compound, space group, case, method, result, observed
Sb2GeO5, Cmc21, +2.25% shear strain between [100] and [001], GGA-PBEsol, strain energy 0.247 meV/atom; stress in shear 0.259 GPa, -
rhombohedral lanthanum yttrium gallium sulfide (LaYGa2S6), "R32, #155", at 15 GPa, HSE06@PBE, calculated band gap Eg 1.58 eV, -
SnSi2Ge3, P3m1, -1% uniaxial strain along [0001], GFN1-xTB (tight binding), frequency of the lowest Γ-point optical mode (negative values denote imaginary frequencies) 36.84 cm-1, -
monoclinic tin rhenium telluride (SnReTe4), "P2/m, #10", -, r2SCAN meta-GGA, DOS within ~0.2 eV of EF 0.411 states/eV per atom, -
Ga4Al2PAs5, Cm, +1.5% biaxial strain in the (100) plane, GGA-PBEsol, hole effective mass (harmonic mean over directions) 0.134 m_e; strain energy 4.796 meV/atom; mean in-plane stress σ∥ (positive = tensile) 2.336 GPa, -
zinc-blende SiC, -, -, GW (G₀W₀@LDA), calculated band gap Eg 2.29 eV, "band gap 2.3 eV (3C, indirect)"
wurtzite GaN, -, "[1-100] axis strained by +2%, remaining dimensions unchanged", PBE0@PBE, calculated band gap Eg 3.67 eV, "unstrained GaN (2H, P63mc): band gap 3.4 eV"
hexagonal La2O3, -, "biaxial ε∥ = +1.5%, (0001) plane", GGA-PBEsol, strain energy 4.865 meV/atom; mean in-plane stress σ∥ (positive = tensile) 3.302 GPa, -